compound; symmetry; system; functional; electron affinity [eV]
calcium squarate (CaC₄O₄); #141; (110) facet, d_slab = 4.9 Å; DFT-r2SCAN; 3.1